PBEsol run on Ti₄Pt₄GeSi₃ (I-42m, tetragonal) finished: directionally averaged hole effective mass (harmonic mean) = 0.729 mₑ, Hill-averaged shear modulus G_H = 71.31 GPa, polycrystalline Young's modulus (Hill) = 188.5 GPa, C11 = 239.8 GPa, C12 = 144.6 GPa
rVV10 run on CuSeO₃ (P-1, triclinic) (remark: not the ground state; doubtful) finished: unit-cell parameter a = 3.835 angstrom
PBEsol run on Mg₂Sc₆BO (Fm-3m, cubic) finished: crystallographic density D_x = 2.984 g/cc, average nearest-neighbor distance ⟨d_NN⟩ = 2.466 angstrom, unit-cell parameter a = 9.159 angstrom, ⟨d_NN⟩ (B site, 6-fold coordination) = 2.312 angstrom
HISS run on MoIrSi (Imma, orthorhombic) finished: calculated energy gap = 0.0 eV
r2SCAN+SOC run on Ca₄Cu₃AuGa₂ (Cm, monoclinic), +1% isotropic strain within the (001) plane finished: calculated energy gap = 0.0 eV
TASK run on Cs₂MoOCl₅ (I4mm, tetragonal) finished: directionally averaged hole effective mass (harmonic mean) = 3.976 mₑ, largest local spin magnetic moment μ_spin = 0.980 Bohr magnetons
HSE06 run on BaCaAs₂ (P-6m2, hexagonal) finished: unit-cell parameter a = 4.779 angstrom, cell parameter along the c axis = 6.372 angstrom, crystallographic density D_x = 4.312 g/cc, average nearest-neighbor distance ⟨d_NN⟩ = 2.862 angstrom, mean interatomic distance between barium and its 6 nearest neighbouring atoms = 3.363 angstrom
r2SCAN run on Nb3C2 (R3m) finished: intrinsic resistivity at 300 K = 32 μΩ cm
PBEsol run on AlLaCu (P4/nmm, tetragonal) finished: incompressibility = 59 GPa
MS0 run on Sc3Si5 (P-62m) finished: D(E) averaged from about 0.2 eV below to about 0.2 eV above E_F = 0.356 states/eV per atom
r2SCAN+D3(BJ) run on HfMoGe (Pnma), +1.5% uniaxial strain along [010], other dimensions held finished: D(E) averaged from about 0.4 eV below to about 0.4 eV above E_F = 0.413 states/eV per atom, E(ε) − E(0) = 2.898 meV/atom, stress along the uniaxial loading direction (positive for tension) = 3.662 GPa
rVV10 run on GeSc₂Se₄ (R3m, rhombohedral) finished: formation energy from the elements = -1.2 eV/atom